Calculated properties

Crystal & Space group & System & Theory & Remark & Result \\
\hline
wurtzite-type ZnO with strontium substituted on 8.33% of the cation sites & - & zero external stress, random alloy modelled by one Zn$_{44}$Sr$_{4}$O$_{48}$ SQS & r2SCAN & the same calculation in r2SCAN+rVV10 missed its lab check & optical permittivity perpendicular to c 4.22; optical permittivity along c 4.27 \\
α-quartz SiO2 & P3221 & P on Si's site, net spin 0 μB at charge +1 and 1 μB at charge 0 & HISS & one charge is never the lowest (negative U); the carrier changes its orbital on the way; from an extrapolated curve; such barriers missed their lab check, and real ones can be far lower & classical capture barrier from the configuration-coordinate curves (electron capture at charge +1) 0.50 eV; Marcus capture barrier (electron capture at charge +1) 0.41 eV; Marcus capture barrier (hole capture at charge 0) 0.50 eV \\
amorphous Al$_{2}$O$_{3}$ film surface with an areal OH density of 7.2/nm² & - & reaction O-[C4H12NSi]* + MoOF4 → O-MoOF3* + [C4H12NSi]F at a full inhibitor layer of bis(dimethylamino)dimethylsilane (bound by SiMe2(NMe2)2 + H* → SiC4H12N* + C2H7N; 1.8 per nm²), 1.11 nm² periodic slab model & r²SCAN+rVV10 & not checked against measurements; from a constrained structure, not a true saddle; one patch of a glass that a learned potential made; other bonds change too; the slab has a lower form & transition-state energy (relative to the separated reactants) 0.28 eV; activation barrier (from the adsorbed state) 1.72 eV \\
reaction 27 Mo(s) + MoH2(EtCp)2(g) → 14 Mo2C(s) + 10 H2(g) & - & - & r²SCAN+rVV10//rev-vdW-DF2 & this method missed its lab check, putting depositions too far uphill & electronic reaction energy -5.66 eV; reaction free energy with each gas at 1 bar (200 °C) -13.03 eV; reaction free energy with each gas at 1 bar (300 °C) -14.07 eV; reaction free energy with each gas at 1 bar (400 °C) -15.15 eV \\